DFT results

MACE-MPA-0 (machine-learned potential) gives the tantalum niobium antimonide TaNb2Sb3 [#44] (6 GPa) (remark: without LO-TO splitting) an ω_max(Γ) of 240 cm⁻¹. r²SCAN+SOC predicts that CsLi2AsBr6 [R-3] has an orientationally averaged effective hole mass (harmonic average) of 2.680 m_0.